DFT results

Compound & Space group & Functional & Remark & Energy of mixing ΔE$_{mix}$ (reference states: HfN and ZrN, both in space group Fm-3m) [meV/atom] \\
\hline
ordered Hf$_{0.5}$Zr$_{0.5}$N & P4/mmm, no. 123 & DFT-PBE & doubtful: it includes the strain energy of another functional's geometry & -0.328 \\